Crystal; Space group; Theory; Result
La3Cu2In9; Immm; r2SCAN meta-GGA; "unscreened plasma energy of free electrons 3.46 eV; least unscreened plasma energy over polarisations 2.67 eV; lowest plasmon 11.79 eV; plasmonic quality −ε1/ε2 at 633 nm 0.15; sunlight absorbed by an opaque piece 38 %; daylight through a 10 nm film 20 %"
LaY5Cu4; P4/mmm; r2SCAN meta-GGA; "unscreened plasma energy of free electrons 4.04 eV; least unscreened plasma energy over polarisations 2.81 eV; lowest plasmon 11.81 eV; plasmonic quality −ε1/ε2 at 633 nm 0.53; sunlight absorbed by an opaque piece 37 %; daylight through a 10 nm film 39 %"
SrGa4Al3; P4/mmm; r2SCAN meta-GGA; "unscreened plasma energy of free electrons 6.03 eV; least unscreened plasma energy over polarisations 2.79 eV; lowest plasmon 13.21 eV; plasmonic quality −ε1/ε2 at 633 nm 0.26; sunlight absorbed by an opaque piece 30 %; daylight through a 10 nm film 17 %"
Ta3BC2; I4/mmm; r2SCAN meta-GGA; "unscreened plasma energy of free electrons 6.61 eV; least unscreened plasma energy over polarisations 6.42 eV; lowest plasmon 23.43 eV; sunlight absorbed by an opaque piece 44 %; daylight through a 10 nm film 40 %; width of hyperbolic range 0.00 eV"
MgAu₈; I4/mmm; r2SCAN meta-GGA; "unscreened plasma energy of free electrons 7.53 eV; least unscreened plasma energy over polarisations 7.42 eV; plasmonic quality −ε1/ε2 at 633 nm 3.3; sunlight absorbed by an opaque piece 21 %; daylight through a 10 nm film 56 %; width of hyperbolic range 0.00 eV"
SmPdGa; Pnma; r2SCAN meta-GGA; "unscreened plasma energy of free electrons 3.46 eV; least unscreened plasma energy over polarisations 2.86 eV; lowest plasmon 13.25 eV; plasmonic quality −ε1/ε2 at 633 nm 0.33; sunlight absorbed by an opaque piece 39 %; daylight through a 10 nm film 35 %"
BaRhSn₂Ge; I4mm; r2SCAN meta-GGA; "unscreened plasma energy of free electrons 3.75 eV; least unscreened plasma energy over polarisations 3.53 eV; lowest plasmon 12.83 eV; sunlight absorbed by an opaque piece 42 %; daylight through a 10 nm film 28 %; width of hyperbolic range 0.00 eV"
URh2Si2; I4/mmm; r2SCAN meta-GGA; "unscreened plasma energy of free electrons 2.54 eV; least unscreened plasma energy over polarisations 1.85 eV; lowest plasmon 18.14 eV; plasmonic quality −ε1/ε2 at 633 nm 0.08; sunlight absorbed by an opaque piece 43 %; daylight through a 10 nm film 25 %"
CoRu2Ga3; P4/mmm; r2SCAN meta-GGA; "unscreened plasma energy of free electrons 4.94 eV; lowest plasmon 20.37 eV; plasmonic quality −ε1/ε2 at 633 nm 0.05; sunlight absorbed by an opaque piece 43 %; daylight through a 10 nm film 38 %; mean interband ε2 from 800 to 2500 nm 25"
antiperovskite Co₃GaN; -; r2SCAN meta-GGA; "unscreened plasma energy of free electrons 3.09 eV; lowest plasmon 16.38 eV; sunlight absorbed by an opaque piece 51 %; daylight through a 10 nm film 29 %; mean interband ε2 from 800 to 2500 nm 20"
HfTaTc2; Fm-3m; r2SCAN meta-GGA; "unscreened plasma energy of free electrons 6.55 eV; lowest plasmon 15.38 eV; sunlight absorbed by an opaque piece 43 %; daylight through a 10 nm film 17 %; mean interband ε2 from 800 to 2500 nm 16"
Hf5ZnBi3; P63/mcm; r2SCAN meta-GGA; "unscreened plasma energy of free electrons 2.66 eV; least unscreened plasma energy over polarisations 2.43 eV; lowest plasmon 17.73 eV; plasmonic quality −ε1/ε2 at 633 nm 0.03; sunlight absorbed by an opaque piece 43 %; daylight through a 10 nm film 24 %"
Y2Pd5Cu5; Pmmm; r2SCAN meta-GGA; "unscreened plasma energy of free electrons 4.32 eV; least unscreened plasma energy over polarisations 3.51 eV; lowest plasmon 8.10 eV; plasmonic quality −ε1/ε2 at 633 nm 0.35; sunlight absorbed by an opaque piece 36 %; daylight through a 10 nm film 22 %"
Y2Cu2Ge3; Cmcm; r2SCAN meta-GGA; "unscreened plasma energy of free electrons 2.92 eV; least unscreened plasma energy over polarisations 1.95 eV; lowest plasmon 15.60 eV; sunlight absorbed by an opaque piece 48 %; daylight through a 10 nm film 21 %; width of hyperbolic range 0.00 eV"
LaMg8Zn4; I4/mmm; r2SCAN meta-GGA; "unscreened plasma energy of free electrons 4.49 eV; least unscreened plasma energy over polarisations 3.72 eV; lowest plasmon 11.47 eV; plasmonic quality −ε1/ε2 at 633 nm 0.95; sunlight absorbed by an opaque piece 25 %; daylight through a 10 nm film 18 %"
TiTaInC; P-6m2; r2SCAN meta-GGA; "unscreened plasma energy of free electrons 3.10 eV; least unscreened plasma energy over polarisations 2.37 eV; lowest plasmon 16.59 eV; sunlight absorbed by an opaque piece 48 %; daylight through a 10 nm film 25 %; width of hyperbolic range 0.00 eV"